When CaWO4 (I41/a) is measured, the bulk modulus is 78 GPa.
Task: estimate the r2SCAN result for tetragonal CaWO4.
Answer: bulk modulus K 84 GPa

Task: estimate the r2SCAN+rVV10 result for a film of Fe2B(101) [I4/mcm] on La2O2Se(01-11) [P-3m1].
Answer: shortest interatomic distance across the interface 1.91 Å and dipole-induced potential shift at the interface 1.12 eV

Q: What does r2SCAN+rVV10 with HSE06 band edges give for P4mm PbTiO3(100) on F-43m GaAs(110)?
A: The valence-band edge of PbTiO3 above that of GaAs is -1.40 eV and the conduction-band edge of PbTiO3 above that of GaAs is 0.155 eV.

Task: estimate the r2SCAN+rVV10 with HSE06 band edges result for Fm-3m NaF(100) on I-42d CuInSe2(110).
Answer: valence-band edge of NaF above that of CuInSe2 -4.43 eV and conduction-band edge of NaF above that of CuInSe2 3.67 eV

Q: What does r2SCAN give for the (10-10) surface plane of TiP in P63/mmc?
A: The surface energy σ is 1.38 J m⁻².

Q: What does r2SCAN+rVV10 give for a film of Mg(0001) [P63/mmc] on C(0001) [P63/mmc]?
A: The ideal work of separation is 0.280 J m⁻², the shortest interatomic distance across the interface is 3.78 Å and the contact potential difference (CPD) is -0.431 eV.

Q: What does r2SCAN+rVV10 give for a film of BaZnF4(110) [Cmc21] on Si(100) [Fd-3m]?
A: The ideal work of separation is 1.17 J m⁻², the shortest interatomic distance across the interface is 1.66 Å and the dipole-induced potential shift at the interface is -1.47 eV.

Q: What does r2SCAN+rVV10 give for a film of V2AlC(0001) [P63/mmc] on BiAlO3(11-20) [R3c] (remark: this method failed a lab check: work of separation)?
A: The ideal work of separation is 3.75 J m⁻².

Task: estimate the r2SCAN+rVV10 result for Cmcm MgTi2O5(110) on Fm-3m BaTe(100).
Answer: ideal work of separation 0.836 J m⁻², shortest interatomic distance across the interface 2.60 Å and dipole-induced potential shift at the interface 0.0581 eV

Task: estimate the r2SCAN+rVV10 result for a film of Dy2O3(110) [Ia-3] on PbS(100) [Fm-3m].
Answer: ideal work of separation 0.808 J m⁻², shortest interatomic distance across the interface 2.31 Å and dipole-induced potential shift at the interface -1.22 eV

Task: estimate the r2SCAN+rVV10 result for a film of Tb(0001) [P63/mmc] on AlN(0001)B [P63mc], lattice match 2.
Answer: shortest interatomic distance across the interface 2.30 Å

Q: What does r2SCAN+rVV10 give for Pd(001) in contact with LiNbO3(11−20) (lithium niobate structure)?
A: The interlayer distance at the interface is 1.90 Å.

Task: estimate the r2SCAN+rVV10 with HSE06 band edges result for Pd(111) in contact with La2SiO5(100) (X1 oxyorthosilicate structure).
Answer: ΦBn 3.60 eV

Q: What does r2SCAN+rVV10 give for a film of TbMg(100) [Pm-3m] on NiSi(001) [Pnma]?
A: The ideal work of separation is 3.58 J m⁻², the shortest interatomic distance across the interface is 2.66 Å and the contact potential difference (CPD) is -1.88 eV.

Q: What does r2SCAN with HSE06 band edges give for La3Ti on amorphous Al2O3 (remark: a learned potential made the glass; doubtful)?
A: The ΦBp is 4.95 eV.

Q: What does r2SCAN with hybrid band edges give for an amorphous Be0.5Zr0.5O0.91N0.39/4H-SiC gate stack (remark: a learned potential made the glass; this method failed a lab check: barrier for electrons)?
A: The conduction band offset (Be0.5Zr0.5O0.91N0.39 relative to 4H-SiC) is 0.0490 eV.

Task: estimate the r2SCAN+rVV10 with HSE06 band edges result for YOF(0001) [R-3m] on CuPN2(110) [I-42d].
Answer: valence-band edge of YOF above that of CuPN2 -2.13 eV and conduction-band edge of YOF above that of CuPN2 1.24 eV

Task: estimate the r2SCAN+rVV10 result for a film of TiN(100) [Fm-3m] on MoSi2(001) [I4/mmm].
Answer: ideal work of separation 1.52 J m⁻², shortest interatomic distance across the interface 1.85 Å and contact potential difference (CPD) -1.78 eV

Task: estimate the r2SCAN+rVV10 result for a film of As2Te3(001) [C2/m] on GeO2(100) [P42/mnm].
Answer: ideal work of separation 0.231 J m⁻², shortest interatomic distance across the interface 2.96 Å and dipole-induced potential shift at the interface -0.701 eV

Q: What does r2SCAN+rVV10 give for the Ca(OH)2/GaS vdW heterojunction?
A: The Eb is 11.6 meV Å⁻², the van der Waals gap is 2.41 Å and the interface dipole (ID) is -0.0977 eV.

Q: What does r2SCAN+rVV10 give for W(110) in contact with Nb2O5(100) (B-type pentoxide structure)?
A: The interlayer distance at the interface is 1.45 Å.

Task: estimate the r2SCAN+rVV10 result for a film of Mo(110) [Im-3m] on ZrSiO4(100) [I41/amd], lattice match 4 (remark: this method failed a lab check: work of separation).
Answer: ideal work of separation 1.35 J m⁻²

Task: estimate the r2SCAN+rVV10 result for F-43m InSb(100) on Fm-3m SnTe(100), fit 3.
Answer: ideal work of separation 0.690 J m⁻², shortest interatomic distance across the interface 3.12 Å and dipole-induced potential shift at the interface -0.0580 eV

Task: estimate the r2SCAN+rVV10 result for a film of Co(111) [Fm-3m] on GeSb2Te4(0001) [R-3m] (remark: this method failed a lab check: work of separation).
Answer: ideal work of separation 1.35 J m⁻²

Task: estimate the r2SCAN+rVV10 result for P63/mmc BN(0001) on R-3m Cs2O(0001).
Answer: ideal work of separation 0.256 J m⁻², shortest interatomic distance across the interface 3.54 Å and dipole-induced potential shift at the interface -0.00835 eV

Task: estimate the r2SCAN+rVV10 result for a film of BaTiSi3O9(0001) [P-6c2] on MoTe2(0001) [P63/mmc].
Answer: dipole-induced potential shift at the interface -0.137 eV

Q: What does r2SCAN+rVV10 give for a film of HgCdO2(11-1) [C2/m] on CuInSe2(110) [I-42d]?
A: The ideal work of separation is 0.688 J m⁻², the shortest interatomic distance across the interface is 2.17 Å and the dipole-induced potential shift at the interface is -0.701 eV.

Q: What does r2SCAN+rVV10 give for a film of ZrTe2(0001) [P-3m1] on Cs2SnCl6(110) [Fm-3m] (remark: this method failed a lab check: work of separation)?
A: The ideal work of separation is 0.147 J m⁻².

Q: What does r2SCAN+rVV10 with HSE06 band edges give for the TeO2/MoSeS vdW heterojunction (remark: this method failed a lab check: barrier for holes)?
A: The valence-band edge of MoSeS above that of TeO2 is 0.347 eV.

Q: What does r2SCAN+rVV10 give for I4/mmm MoSi2(001) on R-3m KLaTe2(10-14)?
A: The shortest interatomic distance across the interface is 2.63 Å and the dipole-induced potential shift at the interface is 0.675 eV.

Q: What does r2SCAN give for AgO_x-inserted amorphous SiO2/HfO2 (remark: a learned potential made the glass)?
A: The Vth change is -0.943 V, the thickness increment Δt is 1.91 Å and the formation energy E_f per cation (crystalline oxide reference) is -0.014 eV.

Q: What does r2SCAN+rVV10 with HSE06 band edges give for Ba5Nb4O15(0001) [P-3m1] on ZnO(11-20) [P63mc]?
A: The valence-band edge of Ba5Nb4O15 above that of ZnO is -0.639 eV and the conduction-band edge of Ba5Nb4O15 above that of ZnO is 0.940 eV.